First-principles data

NiVSb (space group F-43m), at p = 2.5 GPa by r2SCAN meta-GGA -> lattice constant a 5.830 Å, mass density 7.756 g/cc, mean nearest-neighbour distance 2.525 Å, mean Ni-site bond distance (CN = 8) 2.525 Å; vs experimental value: NiVSb (half-Heusler, F-43m) at ambient pressure: a = 5.78 Å
wurtzite boron nitride, uniaxial [1-100] strain of +2.4%, laterally clamped by r2SCAN meta-GGA -> mean nearest-neighbour distance 1.571 Å, min. B–1NN distance 1.571 Å, largest B–ligand distance in the first coordination shell 1.594 Å
PdAuZn (space group I4mm), +0.75% biaxial strain in the (001) plane by HSE06 hybrid DFT -> computed electronic band gap 0.00 eV
ordered Ge0.5Si1.5C3 (space group Cm) by DFT-LDA -> computed electronic band gap 0.00 eV